1. Ca4Sb2N (space group I4/mmm), (100) slab, thickness t = 9.5 Å: DFT (LDA) (remark: doubtful: it includes the strain energy of another functional's geometry) surface formation energy 0.88 J/m^2
2. W3Ag (space group Pm-3m), Cr on the W site, 1-in-24 replacement: DFT-PBEsol D(E) averaged from about 0.4 eV below to about 0.4 eV above EF 0.614 states/eV per atom
3. CuIrS2, (11-20) film, around 14 Å in thickness, indices relative to the ordered structure's axes, outermost Ir exchanged for Rh: optPBE-vdW conduction band minimum below the vacuum level 5.28 eV
4. Hf2Sn2S5Se3 (space group P3m1): r2SCAN+D3(BJ) a 3.695 Å, unit-cell parameter c 24.14 Å
5. Pd4Si (space group Fdd2): HSEsol D(E) averaged from about 0.4 eV below to about 0.4 eV above EF 0.322 states/eV per atom
6. MnFe6Ge (space group P-6m2), neutral interstitial O, 24-atom supercell, referenced to the pure elements: DFT-HSE06 (remark: doubtful: it includes the strain energy of another functional's geometry) formation enthalpy -0.59 eV
7. Heusler ScPd2In, Au on the Pd site, 1-in-16 replacement: DFT-r2SCAN substitution energy E_sub 0.43 eV
8. Ba2SrS3, (100) film, parent-cubic {110} orientation, thickness of about 11 Å, with replacement of the outermost barium by radium: DFT-PBEsol theoretical smallest valence-to-conduction band gap at the same k-point 1.724 eV
9. Pt2SSe3 (space group Cm): rVV10 D(E) averaged from about 0.4 eV below to about 0.4 eV above EF 0.253 states/eV per atom
10. Pt2NiAl3 (space group P-4m2): r2SCAN+rVV10 D(E) averaged from about 0.4 eV below to about 0.4 eV above EF 0.473 states/eV per atom
11. Bi2Sb4S2Te7 (space group P3m1), neutral vacant Sb site (site 3 of 4), 45-atom supercell, referenced to the pure elements: MACE-MPA-0+D3(BJ) (machine-learned potential) formation enthalpy 1.11 eV
12. ZnCu3Sn3SiP8 (space group C2): PET-MAD-S 1.6 (machine-learned potential) heat of formation -0.10 eV atom⁻¹